tin vanadium nitride (Sn$_{3}$VN) (C2/m); PBEsol+DMFT; computed energy band gap: 0.00 eV
ordered Sc$_{2}$Sn$_{0.5}$Si$_{0.5}$S (I$\bar{4}$m2); rev-vdW-DF2+U; density of states within about 0.2 eV of the Fermi energy: 0.252 states/eV per atom
thallium copper selenide (TlCuSe) (P6$_{3}$/mmc); GGA-PBEsol (remark: doubtful: differences from other cells or methods may come from unequal k-meshes, smearings or other settings); Voigt–Reuss–Hill shear modulus: 19.42 GPa; Hill Young's modulus E$_{H}$: 51.77 GPa; C11: 103.2 GPa; C12: 66.88 GPa; C13: 30.13 GPa; C33: 53.23 GPa
LiAs$_{3}$O$_{8}$ (C2/m); GGA-PBEsol; atomic volume: 12.0 Å³ per atom
3R-TaSe$_{2}$, P = 6 GPa; SCAN; density of states within about 0.2 eV of the Fermi energy: 0.734 states/eV per atom; mean Fermi speed: 3.066 10⁵ m/s
lead tin sulfide (PbSn$_{2}$S$_{3}$) (P$\bar{3}$m1), [1$\bar{1}$00] axis strained uniaxially by -2.25%; GGA-PBEsol; atomic volume: 24.0 Å³ per atom
intermetallic Fe$_{2}$Co$_{3}$Sn (P$\bar{3}$m1), in the unit cell of Fe$_{2}$Co$_{3}$Ga; GGA-PBEsol; density of states within about 0.4 eV of the Fermi energy: 1.106 states/eV per atom; near-E$_{F}$ spin polarization: -66.30 %; largest on-site spin moment: 2.642 μ_B
iron cobalt indium nitride (FeCo$_{2}$InN) (P4/mmm); AM05; atomic volume: 10.9 Å³ per atom